First-principles data

Crystal; Symmetry; Method; Total magnetic moment per atom [μB per atom]
FeCoLiF6; No. 150; r2SCAN+U; 0.67